CuSi$_{2}$P$_{3}$ (Cc) was studied in DFT (r2SCAN), where its theoretical density equals 3.30 g/cc and its energy of cohesion equals 4.17 eV per atom.

Co$_{2}$TaTe$_{2}$ (P2$_{1}$/m) was studied in DFT (r2SCAN), where its theoretical density equals 8.79 g/cc, its energy above the lowest-energy combination of other phases equals 77 meV per atom, its energy of cohesion equals 4.63 eV per atom and its electronic density of states at the Fermi level N(E$_{F}$) equals 0.47 per eV per atom.

Within DFT (r2SCAN), Ni4InSn3 (Pmmn) is found to have a theoretical density of 8.58 g/cc, an energy above the lowest-energy combination of other phases of 53 meV per atom, an energy of cohesion of 4.02 eV per atom and an electronic density of states at the Fermi level N(E$_{F}$) of 0.48 per eV per atom.

CsAg$_{2}$VS$_{4}$ (Ama2) was studied in r²SCAN+rVV10, where its theoretical density equals 4.13 g/cc, its energy above the lowest-energy combination of other phases equals -2 meV per atom and its energy of cohesion equals 3.86 eV per atom.

Within DFT (r2SCAN), HfZr$_{3}$N$_{4}$ (Pm$\bar{3}$m) is found to have a theoretical density of 8.84 g/cc, an energy above the lowest-energy combination of other phases of 40 meV per atom, an energy of cohesion of 7.24 eV per atom and an electronic density of states at the Fermi level N(E$_{F}$) of 0.32 per eV per atom.

Within DFT (r2SCAN), HfZr2N2S (P63/mmc) is found to have a theoretical density of 8.53 g/cc, an energy of cohesion of 6.88 eV per atom and an electronic density of states at the Fermi level N(E$_{F}$) of 0.215 per eV per atom.

MgZr$_{3}$C$_{2}$N$_{2}$ (P4/mmm) was studied in DFT (r2SCAN), where its theoretical density equals 5.93 g/cc, its energy of cohesion equals 6.66 eV per atom and its electronic density of states at the Fermi level N(E$_{F}$) equals 0.088 per eV per atom.

BaSnAs$_{2}$ (C2/c) was studied in DFT (r2SCAN), where its theoretical density equals 5.26 g/cc, its energy above the lowest-energy combination of other phases equals -1 meV per atom and its energy of cohesion equals 3.52 eV per atom.

Within DFT (r2SCAN), NiAlIO6 (P42nm) is found to have a theoretical density of 5.69 g/cc, an energy above the lowest-energy combination of other phases of -33 meV per atom and an energy of cohesion of 4.31 eV per atom.

NiV$_{3}$O$_{9}$ (P$\bar{1}$) was studied in DFT (r2SCAN), where its theoretical density equals 3.19 g/cc, its energy above the lowest-energy combination of other phases equals 48 meV per atom and its energy of cohesion equals 5.58 eV per atom.

KHf2N3 (P-3m1) was studied in DFT (r2SCAN), where its theoretical density equals 8.76 g/cc, its energy above the lowest-energy combination of other phases equals -135 meV per atom and its energy of cohesion equals 6.30 eV per atom.

Within DFT (r2SCAN), Zr$_{3}$NbMoMnGe$_{3}$ (P2$_{1}$2$_{1}$2$_{1}$) is found to have a theoretical density of 7.62 g/cc, an energy above the lowest-energy combination of other phases of 49 meV per atom, an energy of cohesion of 5.55 eV per atom and an electronic density of states at the Fermi level N(E$_{F}$) of 0.46 per eV per atom.